Interstitial H (charge -1) in amorphous In-Ga-Zn oxide (In:Ga:Zn = 1:1:4) was studied in DFT (r2SCAN) (remark: not checked against measurements; a learned potential made the glass; with the core hole its sign may differ; some sites include a lasting rearrangement of the glass; most sites probably have a lower form), where its 1σ scatter of initial-state O 1s core-level binding-energy shifts over 24 sites, each averaged over the O within 4 Å of the defect, with respect to the same atoms in the defect-free structure equals 0.09 eV.